First-principles data

Al$_{3}$Pd$_{2}$Y (P6/mmm, #191), (10$\bar{1}$0) biaxial strain, ε = +3% by v2-sregTM => density of states N(E) averaged over approximately E$_{F}$ ± 0.2 eV 0.417 states/eV per atom
Sc6O (P-31m) by HSE12 => density of states N(E) averaged over approximately E$_{F}$ ± 0.2 eV 0.924 states/eV per atom
Sn$_{3}$C$_{2}$Ge (Imm2, #44) by HSE06 => density of states N(E) averaged over approximately E$_{F}$ ± 0.2 eV 0.020 states/eV per atom
CdZnHfSc (P4mm, #99), cell parameters taken from ScHfZnIn by HSE06 => density of states N(E) averaged over approximately E$_{F}$ ± 0.2 eV 0.483 states/eV per atom, average Fermi velocity 4.638 10⁵ m/s
NbB$_{2}$ (R$\bar{3}$m, #166) by r2SCAN-L => density of states N(E) averaged over approximately E$_{F}$ ± 0.2 eV 0.525 states/eV per atom, average Fermi velocity 4.675 10⁵ m/s
NbS$_{2}$ (R$\bar{3}$m, #166), at a pressure of 0.5 GPa by rVV10 => density of states N(E) averaged over approximately E$_{F}$ ± 0.2 eV 0.653 states/eV per atom, average Fermi velocity 4.083 10⁵ m/s
NiAlP (P4/nmm, #129) by r2SCAN => density of states N(E) averaged over approximately E$_{F}$ ± 0.2 eV 0.103 states/eV per atom, Drude plasma energy ħω_p averaged over directions 1.778 eV, ω$_{p}$ (basal plane) 1.795 eV, unscreened plasma frequency along c 1.743 eV, bulk resistivity × MFP, directional mean 71.69 10⁻¹⁶ Ω m², in-plane ρ$_{0}$ × λ (⊥ c) 74.40 10⁻¹⁶ Ω m²
CuPt$_{6}$Sb (Fm$\bar{3}$m, #225) by PBEsol => density of states N(E) averaged over approximately E$_{F}$ ± 0.2 eV 0.729 states/eV per atom, G$_{VRH}$ 63.76 GPa, Young's modulus (Voigt–Reuss–Hill average) 175.7 GPa, elastic constant C$_{11}$ 302.2 GPa, elastic constant C$_{12}$ 207.5 GPa, elastic constant C$_{44}$ 77.79 GPa
Ag$_{3}$Sc$_{2}$Ba (P4/mmm, #123), cell parameters taken from BaY$_{2}$Ag$_{3}$ by LDA => density of states N(E) averaged over approximately E$_{F}$ ± 0.2 eV 0.944 states/eV per atom
PdV$_{2}$ (P4/nmm, #129), at a pressure of 2 GPa by HSE06 => density of states N(E) averaged over approximately E$_{F}$ ± 0.2 eV 0.610 states/eV per atom
Ru$_{5}$Ge (P$\bar{3}$m1, #164) by PBEsol => density of states N(E) averaged over approximately E$_{F}$ ± 0.2 eV 1.159 states/eV per atom
AlTiGe (P$\bar{6}$2m, #189), cell parameters taken from ScAlGe by PBEsol => density of states N(E) averaged over approximately E$_{F}$ ± 0.2 eV 0.887 states/eV per atom, near-E$_{F}$ spin polarization 7.63 %, highest spin moment of any atom 0.141 μB
InCu$_{5}$ (P$\bar{6}$2m, #189) by PBEsol => density of states N(E) averaged over approximately E$_{F}$ ± 0.2 eV 0.296 states/eV per atom
HfTi2C (Cmmm) by HSE06 => density of states N(E) averaged over approximately E$_{F}$ ± 0.2 eV 0.517 states/eV per atom, average Fermi velocity 3.977 10⁵ m/s
SnP$_{3}$ (Pmm2, #25) by PBEsol+D3(BJ) => density of states N(E) averaged over approximately E$_{F}$ ± 0.2 eV 0.371 states/eV per atom
HgIn$_{2}$LaSi (I4mm, #107) by r2SCAN => density of states N(E) averaged over approximately E$_{F}$ ± 0.2 eV 0.423 states/eV per atom